First-principles data

amorphous InGaZnO4 generated with a cooling rate of 270 K/ps, In atom (bonded to 5 O at 2.05 to 2.22 Å), pristine structure from quench run 2 by DFT-r2SCAN (remark: such values missed their lab check, which had only other elements; a learned potential made the glass; the sign means little, as η is near 1) → quadrupole coupling C_Q of ¹¹⁵In 238 MHz, field-gradient asymmetry η 0.93
reaction Cu(P(CH3)3)(acac)(g) + 3 AlH3(N(CH3)3)(g) → CuAl2(s) + AlH2(acac)(g) + 3 N(CH3)3(g) + P(CH3)3(g) + 7/2 H2(g), acac: acetylacetonate by rev-vdW-DF2 (remark: this method missed its lab check, putting depositions too far uphill) → electronic reaction energy -1.87 eV, reaction free energy with each gas at 1 bar (200 °C) -4.70 eV, reaction free energy with each gas at 1 bar (300 °C) -5.24 eV, reaction free energy with each gas at 1 bar (400 °C) -5.78 eV
gaseous SO(OH), name: hydroxooxosulfur by ωB97X-D3(BJ) → zero-point energy 0.461 eV
Ta [Im-3m], randomly placed P atoms on Ta sites, 6.0 per 100 lattice sites, atoms at rest, averaged over directions by LDA + Kubo-Greenwood on PBEsol geometries (remark: not checked against measurements) → residual resistivity 42.4 μΩ cm, residual resistivity per defect concentration 7.1 μΩ cm per % of sites